crystal & symmetry & theory & result \\
\hline
tetragonal GaMnPt$_{2}$ & - & DFT-r2SCAN & unscreened plasma energy of free electrons 6.05 eV; least unscreened plasma energy over polarisations 4.68 eV; sunlight absorbed by an opaque piece 42 %; daylight through a 10 nm film 28 %; width of hyperbolic range 0.00 eV; mean interband ε2 from 800 to 2500 nm 18 \\
InNbTi & #194 & DFT-r2SCAN & mean Bader basin volume (Ti) 12.2 Å³; mean Bader basin volume (Nb) 19.7 Å³; mean Bader basin volume (In) 23.5 Å³ \\